{"formula": "D019 Mg3Y", "case": "Mn on the Mg site (Mn_Mg), 1-in-18 replacement", "xc": "AM05", "remark": "doubtful: it includes the strain energy of another functional's geometry", "substitution energy [eV]": 1.23}
{"formula": "HfMoSb4", "sg": "Cm", "case": "As on the Sb site (As_Sb) (next to 3 Hf and 2 Mo), 1-in-32 replacement", "xc": "r2SCAN+SOC", "remark": "doubtful: it includes the strain energy of another functional's geometry", "substitution energy [eV]": -0.26}
{"formula": "211 MAX phase Nb2AlC", "case": "Pb on the Al site (Pb_Al), 1-in-8 replacement", "xc": "WC", "remark": "doubtful: it includes the strain energy of another functional's geometry", "substitution energy [eV]": 1.15}
{"formula": "Sc3Pd2In3", "sg": "P-62m", "case": "Zn on the In site (Zn_In), 1-in-9 replacement", "xc": "PET-OMat-S (machine-learned potential)", "substitution energy [eV]": 0.36}
{"formula": "SrMgH4", "sg": "Cmc21", "case": "Sc on the Sr site (Sc_Sr), 1-in-8 replacement", "xc": "DFT-HSE06", "remark": "doubtful: it includes the strain energy of another functional's geometry", "substitution energy [eV]": 1.38}
{"formula": "hcp Co", "case": "Sc substitutional (Sc_Co), 1-in-36 replacement", "xc": "DFT-r2SCAN", "substitution energy [eV]": 0.47}
{"formula": "BaZnGa", "sg": "P63/mmc", "case": "Ca substituting for Ba, 1 in 8", "xc": "DFT-r2SCAN", "substitution energy [eV]": 0.14}
{"formula": "Rh3NiAl4", "sg": "P4/mmm", "case": "Ir on the Rh site (Ir_Rh) (14-fold site), 1-in-12 replacement", "xc": "DFT-PBEsol", "substitution energy [eV]": 0.29}